Computed values

Q: What does GGA-PBEsol give for the (101) surface of TiW2 (space group I4/mmm) (11.9 Å film)?
A: The density of states within about 0.2 eV of the Fermi energy is 0.903 states/eV per atom.

Task: estimate the r2SCAN+SOC result for the Ta$_5$Mo$_2$(100) surface (space group I4/mmm, No. 139) (thickness t = 4.8 Å) (remark: doubtful).
Answer: density of states within about 0.2 eV of the Fermi energy 0.919 states/eV per atom

Q: What does vdW-DF3-opt1 give for MoPd$_4$ (space group R$\bar{3}$m, No. 166)?
A: The density of states within about 0.2 eV of the Fermi energy is 1.218 states/eV per atom.

Q: What does GGA-PBEsol give for a (100)-cut slab of Zr$_4$PtCu (t ≈ 10 Å, outermost Zr atoms replaced with Hf)?
A: The density of states within about 0.2 eV of the Fermi energy is 1.091 states/eV per atom.

Task: estimate the DFT-LDA result for the CaNiIn$_4$(110) surface (space group Cmcm, No. 63) (thickness t = 8.5 Å).
Answer: density of states within about 0.2 eV of the Fermi energy 0.651 states/eV per atom

Q: What does HSE06+D3(BJ) give for an isolated sheet of tantalum ditelluride (TaTe$_2$) (space group R3m, No. 160) (number of layers: 1)?
A: The density of states within about 0.2 eV of the Fermi energy is 0.752 states/eV per atom.

Task: estimate the EV93 result for YAg$_2$GaAl (space group P4/nmm, No. 129).
Answer: density of states within about 0.2 eV of the Fermi energy 0.537 states/eV per atom

Task: estimate the HSE result for the SnSeTe(110) surface (space group C2/m, No. 12) (thickness t = 7.6 Å).
Answer: density of states within about 0.2 eV of the Fermi energy 0.284 states/eV per atom